monoclinic Ag5Ga2 in C2/c by r2SCAN meta-GGA → magnetic moment 0.00 μB/atom
cubic Al8As7N in F-43m by r2SCAN+rVV10 → magnetic moment 0.00 μB/atom
orthorhombic Ca2Hg in Pnma by r2SCAN+rVV10 → magnetic moment 0.00 μB/atom
orthorhombic calcium zirconium trioxide (CaZrO3) in Cmcm by r2SCAN meta-GGA → magnetic moment 0.00 μB/atom